First-principles data

tetragonal MgYScNi2 in I-4m2, No. 119 / PBEsol / electronic density of states near the Fermi level (within about 0.2 eV): 0.846 states/eV per atom / VRH shear modulus G: 11.11 GPa / Young's modulus (Voigt–Reuss–Hill average): 31.92 GPa / C11: 100.6 GPa / C12: 77.34 GPa / C13: 65.74 GPa